Calculated properties

We ran r2SCAN meta-GGA on Ni7Ga (No. 225) and found that its reflectance at 450 nm is 63 %, its reflectance at 550 nm is 61 %, its reflectance at 633 nm is 65 % and its reflectance at 650 nm is 66 %.